According to vdW-DF2, the (100) surface of Al2 In1 N1 P2 [Imm2, orthorhombic] (thickness t = 7.5 Å) has a computed smallest direct gap of 1.751 eV.

At the DFT-HSE06 level, the (100) surface of Ca1 Cu2 O3 [Pmmn, orthorhombic] (thickness t = 4.1 Å) shows a computed smallest direct gap of 1.120 eV.

According to rVV10, a 2D sheet of Bi2 Mg1 Te4 [R-3m, rhombohedral] (N = 2 layers) has a computed smallest direct gap of 0.665 eV.

At the SG4 level, the (100) surface of Al1 As1 In1 Sb1 [Pmn21, orthorhombic] (thickness t = 15.1 Å) shows a computed smallest direct gap of 0.947 eV.